First-principles data

We ran r²SCAN on AlNi2Zr2Sb [I-42d, No. 122] (remark: without LO-TO splitting) and found that its top zone-centre optical mode is 329 cm⁻¹.

We ran GGA-PBEsol on BaSr2Sb2 [P-3m1] and found that its lattice constant a is 5.634 Å, its c-axis length is 7.086 Å, its mass density is 4.741 g/cm^3 and its average nearest-neighbor distance is 3.372 Å.

We ran HSE06 on AgEuSeF [P4/nmm, No. 129] (+3% [110] uniaxial strain) (remark: without LO-TO splitting) and found that its top zone-centre optical mode is 273 cm⁻¹.

We ran GGA-PBEsol on ordered Cs0.5K0.5CaP [P4mm, No. 99] and found that its elastic stiffness constant C13 is 17.24 GPa, its elastic stiffness constant C33 is 40.06 GPa, its elastic stiffness constant C44 is 3.15 GPa and its Poisson's ratio ν_H in the Hill approximation is 0.336.

When MgCo3C [Pm-3m, No. 221] (constrained to the Co3ZnC lattice) is calculated with HSEsol, the calculated band gap E_g is 0.0 eV.

We ran r²SCAN on MgLiCsTe2 [C2/m, No. 12] and found that its formation enthalpy is -1.3 eV per atom.

We ran GGA-PBEsol on V3ZrC4 [Pm-3m, No. 221] (constrained to the TaV3C4 lattice) and found that its minimum optical phonon frequency ω_min at the Γ point (imaginary modes negative) is 197.4 cm⁻¹.

We ran GGA-PBEsol on Ti2MoZrSi4 [Pm, No. 6] and found that its bulk modulus B_0 is 170 GPa.

We ran GGA-PBEsol on chalcopyrite BeSnAs2 [I-42d] and found that its volume per atom is 22 A^3/atom.

We ran r²SCAN on ZnMnHg2S2Se2 [P1, No. 1] (-1.5% isotropic strain within the (001) plane) and found that its lattice constant a is 4.047 Å, its unit cell dimension b is 7.032 Å, its c-axis length is 7.903 Å, its mass density is 6.351 g/cm^3, its average nearest-neighbor distance is 2.452 Å and its min. Zn–1NN distance is 2.357 Å.

When Ga2In4NPSb4 [Pmm2, No. 25] is calculated with GGA-PBEsol (remark: doubtful: the cell and its end members may not have kept one structure), the enthalpy of mixing ΔH_mix from the Pmm2 end members In6NPSb4 and Ga6NPSb4 is 45.58 meV per atom.

When Cu3Au4 [I4/mmm, No. 139] is calculated with GGA-PBEsol, the elastic stiffness constant C33 is 169.8 GPa, the elastic stiffness constant C44 is 70.32 GPa, the Poisson's ratio ν_H in the Hill approximation is 0.427, the longitudinal sound velocity v_l (polycrystalline) is 3.589 km s⁻¹, the isotropic aggregate V_S is 1.283 km s⁻¹ and the Debye temperature from elastic wave velocities is 177.6 K.

When SrCO3 [R3m, No. 160] (+1% [1-100] uniaxial strain) is calculated with r²SCAN, the mean transverse normal strain is -0.347 %.

When TaZr3Ti2N6 [P-3m1] is calculated with PET-OMat-S (machine-learned potential), the formation enthalpy is -1.6 eV per atom.

When ScZnPO [R-3m] is calculated with r²SCAN, the formation enthalpy is -1.9 eV per atom.

When Pd7Sr [Fm-3m, No. 225] is calculated with SG4, the volume per atom is 16 A^3/atom.

We ran PET-OMat-S (machine-learned potential) on ordered Si0.5Ge0.5 [P-6m2, No. 187] (shear strain of +3.6% between the [0001] and [11-20] directions) and found that its E(ε) − E(0) is 4.118 meV per atom and its shearing stress is 1.654 GPa.

When ordered In0.4Al0.6P0.4Sb0.6 [R3m, No. 160] (at p = 2 GPa) is calculated with mBEEF, the calculated minimum direct band gap is 0.296 eV.

When Ag2CaSiS4 [I222, No. 23] is calculated with HSE06, the calculated band gap E_g is 1.5 eV.

When ordered Sc0.2Ga0.4Al0.4N [R3m, No. 160] is calculated with TM, the volume per atom is 12 A^3/atom.

When Nb5Ta2Ti [I4/mmm, No. 139] is calculated with LDA, the density of states within about 0.2 eV of the Fermi energy is 1.610 states/eV per atom.

We ran r²SCAN+D3(BJ) on Nb2PdS4Se2 [C2/m, No. 12] (+0.5% [010] uniaxial strain) and found that its density of states within about 0.2 eV of the Fermi energy is 0.166 states/eV per atom, its E(ε) − E(0) is 0.259 meV per atom and its axial stress under uniaxial loading (tensile positive) is 0.763 GPa.

We ran r²SCAN on Cd2MgZn3Te6 [P1] and found that its harmonic mean of the directional hole effective masses is 0.257 m_0, its Voigt–Reuss–Hill shear modulus is 18.41 GPa, its E_Hill is 48.46 GPa, its highest zone-center phonon frequency of the computed cell is 255.4 cm⁻¹, its enthalpy of mixing ΔH_mix from the Imm2 end members CdZn2Te3 and CdMg2Te3 is 5.711 meV per atom and its Poisson's ratio ν_H in the Hill approximation is 0.316.

When Xe [P63/mmc, No. 194] (at p = 1.5 GPa) is calculated with sX-LDA, the volume per atom is 44 A^3/atom.

We ran HSE06 on ordered Pb2PI0.5Br0.5 [P2/m, No. 10] and found that its calculated band gap E_g is 0.0 eV.

When Ag2Pt5Pd [Immm, No. 71] (-0.8% [001] uniaxial strain) is calculated with GGA-PBEsol (remark: without LO-TO splitting), the top zone-centre optical mode is 222 cm⁻¹.

When WV5C3 [P3m1, No. 156] (constrained to the Nb5WC3 lattice) is calculated with HSE06, the calculated band gap E_g is 0.0 eV.

When ordered LiCd0.5Zn0.5Sb [R3m, No. 160] is calculated with GGA-PBEsol, the minimum optical phonon frequency ω_min at the Γ point (imaginary modes negative) is 31.33 cm⁻¹, the average κ_L at room temperature is 3.600 W/mK, the lattice thermal conductivity perpendicular to the c axis at room temperature is 3.743 W/mK, the c-axis κ_lat at room temperature is 3.315 W/mK and the κ_l,avg (300 K, no isotope scattering) is 3.640 W/mK.

We ran vdW-DF-cx on ZnRuY2 [P4/mmm, No. 123] and found that its density of states within about 0.2 eV of the Fermi energy is 0.669 states/eV per atom.

When antifluorite Be2Si is calculated with HSE06, the volume per atom is 12 A^3/atom.

We ran MS1 on PtNiGe [F-43m, No. 216] (constrained to the PdPtGe lattice) and found that its total magnetic moment per atom is 0.2 μ_B/atom.

We ran r²SCAN on SrS2 [C2/c, No. 15] and found that its calculated minimum direct band gap is 1.829 eV.